## low-density non-crystalline InGaZnO4 (mass density 5.53 g/cm³), O atom (of a hydroxyl; neighbours Zn at 1.96 Å (which has 5 O), In at 2.14 Å (5 O); H at 0.987 Å; 0.99 Å from the defect) at interstitial H (charge -1; as a hydroxyl; nearest metals Zn at 2.3 Å, In at 2.6 Å, Zn at 2.9 Å, In at 2.9 Å and Ga at 2.9 Å)
LAK ΔSCF on r²SCAN geometries results
remark: a learned potential made the glass; metals trap two of the electrons, and in HSE06 such forms are almost never as stable as charge +1; without the cell's charged background, about 0.2 eV higher per unit of positive charge
ΔEB(O 1s) with respect to the pristine-film O average: 0.80 eV

## dissociative attachment process e + RuCl(OH) → Cl⁻ + Ru(OH) in the gas phase
B2GP-PLYP-D3(BJ)//ωB97X-D3(BJ) results
remark: not checked against measurements
Eth (thermochemical, 0 K): 0.68 eV

## 2H-MoSe2 (P63/mmc), As on Mo's site
DD-RSH-CAM results
remark: this method missed its lab check
acceptor ionization energy (0/1-): 0.60 eV
E_CBM - E(0/1-): 0.78 eV

## (11-24)[1-100] symmetric tilt grain boundary in AlB2-type TiB2
r2SCAN meta-GGA results
remark: not checked against measurements; a lower structure may exist; the cut leaves faces that lie above the crystal's plain ones
interfacial work of separation: 4.98 J m-2

## HfO2(-111) (monoclinic, hydroxylated, 2.3 terminal OH nm⁻² + 2.3 bridging OH nm⁻²), Si atom (in C8H11O2Si; bonded to 2 O and C, and to 2 O of the surface) of the adsorbed product of the step O-H* + SiPh(OMe)3 → O-SiPh(OMe)2* + MeOH, surface coverage 0.76 nm⁻²
r²SCAN on r²SCAN+rVV10 geometries results
remark: the product may have lower forms
Bader effective charge of silicon in the ground state: 3.12 e
atoms-in-molecules (AIM) charge on Si with the core vacancy present and its charge counted: 2.89 e
Bader electrons gained by the adsorbate upon core-hole creation (overestimates the charge transfer): 0.42

## interstitial F in amorphous In-Ga oxide (In:Ga = 1:2), at a site where it rests at charge -1 as a fluoride ion, with F bonded to Ga at 1.99 Å, In at 2.17 Å, In at 2.26 Å, Fermi level at the conduction band minimum, against ½F2
r2SCAN meta-GGA results
remark: a learned potential made the glass; not checked against measurements; one site in one model
formation energy of the defect in the -1 charge state: -3.06 eV

## non-crystalline silicon oxycarbide containing 9 atom % C but no H (simulation cell Si42C10O64), reaction Si-O + HF → Si-F + H-O of one molecule with one Si-O bond, averaged over 3 representative bonds
r²SCAN+rVV10 results
remark: barely checked against measurements; the glass is a bond-switching model; probably about 0.2 eV too low, to judge by coupled cluster on molecules; at some sites the attacked bond doesn't fully break; at some sites a higher saddle may lie on the way
relative TS energy ΔETS (w.r.t. the gas-phase reactant and guest-free glass): 0.82 eV
ΔE‡ relative to the molecule's lowest minimum beside the bond: 1.27 eV

## NiAl (Pm-3m), (4 3 -1) surface, unreconstructed, vicinal to (110)
DFT (PBEsol) results
remark: not checked against measurements
work function Φ: 4.67 eV

## cubic AlN (F-43m, No. 216), substitutional Si on the Al site at the (111) intrinsic stacking fault, charge state +1
PBEsol on rescaled r²SCAN geometries (VASP) results
remark: not checked against measurements; uncertain by about 0.02 eV from the potential step across the fault
dopant segregation energy at the site closest to the fault plane, taken from the side of the polar fault with the lower dopant energy, negative values meaning segregation is favored: 0.261 eV
minimum segregation energy over sites near the planar fault, for the side of the polar fault on which the defect has the lower energy, negative if bound to the fault: 0.061 eV

## 4H-SiC, N(i) defect, net magnetization 0 μB (q = +1), 1 μB (q = 0)
r2SCAN meta-GGA results
remark: such values missed their lab check
full width at half maximum of the emission band at 0 K for electron capture at charge +1: 0.45 eV

## oxygen vacancy (V_O) in amorphous indium gallium zinc oxide with In:Ga:Zn = 3:1:1, site mean, EF set to the CBM, μ = ½E(O2)
DD-PBE0 results
remark: a learned potential made the glass; not checked against measurements; some of its traps are shallow in r2SCAN, and may ionise in a larger cell
formation energy of the defect in the 0 charge state: 3.35 eV

## gas-phase reaction Mo(NEt2)6 → Mo(NEt2)5 + NEt2
a collision-limit estimate on PBE0-D3(BJ) results
remark: not checked against measurements; a species has a lower, rearranged form
log10 of an upper bound on the high-pressure rate constant in s⁻¹ at 200 °C: 12.6